- cubic Pd3Sn in Fm-3m: r2SCAN enthalpy of formation -0.45 eV per atom
- Ga7AlTe8 in P3m1: rVV10 enthalpy of formation -0.34 eV per atom
- tetragonal GST-124 (GeSb2Te4) in I-4m2: r2SCAN enthalpy of formation 0.01 eV per atom [experiment: GeSb2Te4 (phase not stated): formation enthalpy -92 kJ/mol, or -0.136 eV/atom]
- monoclinic InGeS3 in C2/m: rev-vdW-DF2 enthalpy of formation -0.46 eV per atom
- tetragonal Cr4IrCoSi2 in P-4m2: LDA (remark: doubtful: it includes the strain energy of another functional's geometry) enthalpy of formation -0.15 eV per atom
- orthorhombic SnGe11 in C222: SevenNet-0 (machine-learned potential) enthalpy of formation 0.01 eV per atom
- MgAlInHfO6 in R3: BLYP (remark: doubtful: it includes the strain energy of another functional's geometry) enthalpy of formation -2.88 eV per atom
- tetragonal CsNaPo in P4/nmm: mBEEF enthalpy of formation -0.98 eV per atom
- tetragonal Ba2Pt2Pd2As3 in I-4m2: HSE06 enthalpy of formation -0.97 eV per atom
- trigonal Ti5Ir7 in P-3m1: PBEsol enthalpy of formation -0.55 eV per atom
- InSH in Pm: RPA@r2SCAN (remark: doubtful: it includes the strain energy of another functional's geometry) enthalpy of formation -0.47 eV per atom
- tetragonal SrAuZnAs2 in I-4m2: MS-B86bl (remark: doubtful: it includes the strain energy of another functional's geometry) enthalpy of formation -0.53 eV per atom
- tetragonal Li6LaSc in P4/mmm: PBEsol enthalpy of formation 0.24 eV per atom
- LiSeO2F in P21/m: SevenNet-0 (machine-learned potential) (remark: doubtful: it relaxed to a cell whose proportions differ from the given one's by over 8%) enthalpy of formation -1.54 eV per atom
- orthorhombic Hf3TiRu2 in Amm2: r2SCAN enthalpy of formation -0.52 eV per atom
- tetragonal Ga3AsBi2 in P4/mmm: PET-OMAD-S (machine-learned potential) enthalpy of formation 0.09 eV per atom